{"formula": "Rb2MoS4 (rubidium tetrathiomolybdate)", "sg": "Pnma, orthorhombic", "case": "(001) face, outermost layer Rb, subsurface 2 S, from the bulk band edges", "xc": "HSE06", "ionization potential [eV]": 5.47}
{"formula": "PdSe2O5", "sg": "C2/c, monoclinic", "case": "nitrogen dopant on an oxygen site, 8f site at (0.13, 0.23, 0.51), in equilibrium with the host's decomposition products", "xc": "r²SCAN+rVV10 with HSE06 band edges", "formation energy with Fermi level in mid gap [eV]": 3.56}
{"formula": "rock-salt barium selenide", "sg": "Fm-3m, cubic", "case": "(110) face, outermost layer a half-occupied layer of BaSe, subsurface BaSe", "xc": "r²SCAN+rVV10", "outer atoms move out from slab middle (Ba) [Å]": -0.20, "outer atoms move out from slab middle (Se) [Å]": -0.13}
{"formula": "MgCrO4 (magnesium chromate)", "sg": "Cmcm, orthorhombic", "case": "(110) face, outermost layer O, subsurface Cr and 2 O, from the bulk band edges", "xc": "r²SCAN", "ionization potential [eV]": 9.95}
{"formula": "KSnO(PO4)", "sg": "Pna2_1, orthorhombic", "case": "oxygen vacancy defect, 4a position with (x, y, z) = (0.24, 0.54, 0.68)", "xc": "r²SCAN with HSE06 band edges", "transition level above valence band (+2/0) [eV]": 2.30, "transition level below conduction band (+2/0) [eV]": 2.88, "transition level above valence band (0/-1) [eV]": 4.59, "transition level below conduction band (0/-1) [eV]": 0.60, "transition level above valence band (-1/-2) [eV]": 4.76, "transition level below conduction band (-1/-2) [eV]": 0.42}
{"formula": "CaCuN", "sg": "P4_2/mmc, tetragonal", "case": "magnesium dopant on a copper site", "xc": "HSE06", "remark": "further charges may be stable", "transition level above valence band (+1/0) [eV]": 1.37, "transition level below conduction band (+1/0) [eV]": 0.01}
{"formula": "rutile titanium dioxide", "case": "complex formed by an oxygen vacancy defect and a titanium vacancy defect", "xc": "HSE06", "remark": "sensitive to the host's soft mode", "binding energy (positive if they attract) (v_O(+2) + v_Ti(-4) → v_O–v_Ti(-2)) [eV]": 0.98}
{"formula": "Hf3SiO8", "sg": "P-43m", "case": "(110) surface, ending in HfSiO4 over 2 O, from the bulk band edges", "xc": "HSE06", "ionization potential [eV]": 7.84}
{"formula": "Sr2IrGa", "sg": "R3m", "xc": "r²SCAN+rVV10", "layer strain when freed [%]": 1.3, "layer spacing in the crystal [Å]": 8.14, "shortest contact between layers [Å]": 4.69}
{"formula": "CaAlSiN3 (CASN)", "sg": "P2_1, monoclinic", "case": "(10-1) face, outermost layer N, subsurface Si", "xc": "r²SCAN", "empty surface states below conduction bottom [eV]": 0.63, "tensile surface stress averaged over directions [N/m]": 0.9}
{"formula": "beta-Ga2O3", "sg": "C2/m", "case": "In on Ga's site next to interstitial Li", "xc": "HSE06", "remark": "shallow levels aren't counted", "only stable charge [e]": 1}
{"formula": "Ni4Au2Si7", "sg": "C2/m", "case": "(001) surface, ending in Si over Au", "xc": "r²SCAN", "work function [eV]": 4.89}
{"formula": "ZrCu2Zn", "sg": "Fm-3m, cubic", "case": "(100) face, outermost layer a half-occupied layer of Cu, subsurface ZrZn", "xc": "r²SCAN", "surface energy [J/m²]": 2.06}
{"formula": "ScTi2Sn", "sg": "Cmcm, orthorhombic", "case": "(001) face, outermost layer ScTi2Sn, subsurface ScTi2Sn", "xc": "r²SCAN", "work function [eV]": 3.78}
{"formula": "hexagonal magnesium boron nitride", "case": "(11-20) face, outermost layer Mg3BN3, subsurface Mg3BN3", "xc": "r²SCAN", "outer atoms move out from slab middle (Mg) [Å]": -0.11, "outer atoms move out from slab middle (B) [Å]": -0.04, "outer atoms move out from slab middle (N) [Å]": -0.08}
{"formula": "Ag3NSeO3", "sg": "R3c, rhombohedral", "case": "sulfur dopant on a nitrogen site, atomic chemical potentials pinned by the products of host decomposition", "xc": "r²SCAN with HSE06 band edges", "formation energy with Fermi level in mid gap [eV]": 2.19}
{"formula": "Sr2PbO4 (strontium orthoplumbate)", "sg": "Pbam, orthorhombic", "case": "(101) face, outermost layer O, subsurface O", "xc": "r²SCAN", "outer atoms move out from slab middle (O) [Å]": -0.61}
{"formula": "GaN", "case": "Al migration by the interstitial mechanism, wurtzite, charge +3", "xc": "HSE06", "remark": "this method missed its lab check", "migration barrier (within the (0 0 1) plane) [eV]": 1.25}
{"formula": "V2Te3", "sg": "C2/m, monoclinic", "case": "(20-1) face, outermost layer Te, subsurface Te and Te, from the bulk band edges", "xc": "HSE06", "ionization potential [eV]": 5.13}
{"formula": "Na2Sb4O7", "sg": "C2/c, monoclinic", "case": "terbium dopant on a sodium site, growth conditions giving the lowest defect formation energy", "xc": "r²SCAN with HSE06 band edges", "formation energy with Fermi level at valence band top (charge +2) [eV]": -2.71, "formation energy with Fermi level at valence band top (charge 0) [eV]": 2.89}
{"formula": "ordered Cd0.5Zn0.5Se", "sg": "R3m, rhombohedral", "case": "neodymium dopant on a cadmium site, growth conditions giving the lowest defect formation energy", "xc": "r²SCAN+rVV10 with HSE06 band edges", "formation energy with Fermi level in mid gap [eV]": 1.09}
{"formula": "ordered Mg0.75Cd0.25Te", "sg": "P-4m2, tetragonal", "case": "fluorine dopant on a tellurium site, 2g (0, 0.5, 0.63), in the defect's most favourable growth limit", "xc": "r²SCAN+rVV10 with HSE06 band edges", "formation energy with Fermi level at valence band top (charge +1) [eV]": 0.21, "formation energy with Fermi level at valence band top (charge -1) [eV]": 3.52}
{"formula": "CaNb2F12", "sg": "C2, monoclinic", "xc": "HSE06", "calculated layer band gap [eV]": 7.84}
{"formula": "MgZn2Se3", "sg": "Cc, monoclinic", "case": "fluorine dopant on a selenium site, 4a position with (x, y, z) = (0.37, 0.41, 0.12)", "xc": "r²SCAN with HSE06 band edges", "transition level above valence band (+1/-1) [eV]": 2.19, "transition level below conduction band (+1/-1) [eV]": 0.60}